{"compound": "shorted FeCAP made of (001)-oriented Pca21 Hf0.5Zr0.5O2 and (111)-oriented, nitrogen-terminated TiN electrodes", "system": "8 cation planes thick, ordered alloy, rock-salt TiN strained to fit the film, abrupt single-domain model, polarization counted from cubic fluorite, with 1 O added for each outermost cation at its top interface, polarized away from the top interface, at the interface that the polarization points toward", "method": "r2SCAN+rVV10", "remark": "not checked against measurements; an electrode reconstructed; the film reconstructed here", "areal density of O(film)–Ti(electrode) contacts [per nm²]": 1.3, "minimum d(O–Ti) across the interface (film O, electrode Ti) [Å]": 1.95, "average O(film)–Ti(electrode) bond length [Å]": 1.95, "areal density of Hf(film)–N(electrode) contacts [per nm²]": 3.8, "minimum d(Hf–N) across the interface (film Hf, electrode N) [Å]": 2.31, "average Hf(film)–N(electrode) bond length [Å]": 2.39}
{"compound": "shorted FeCAP made of (001)-oriented Pca21 ZrO2 and (111)-oriented, titanium-terminated TiC electrodes", "system": "8 cation planes thick, rock-salt TiC strained to fit the film, abrupt single-domain model, polarization counted from cubic fluorite, at the interface that the polarization points away from", "method": "r2SCAN+rVV10", "remark": "not checked against measurements; the film became distorted at an interface", "areal density of O(film)–Ti(electrode) contacts [per nm²]": 22.5, "minimum d(O–Ti) across the interface (film O, electrode Ti) [Å]": 2.09, "average O(film)–Ti(electrode) bond length [Å]": 2.13, "areal density of Zr(film)–Ti(electrode) contacts [per nm²]": 22.5, "minimum d(Zr–Ti) across the interface (film Zr, electrode Ti) [Å]": 3.24, "average Zr(film)–Ti(electrode) bond length [Å]": 3.47}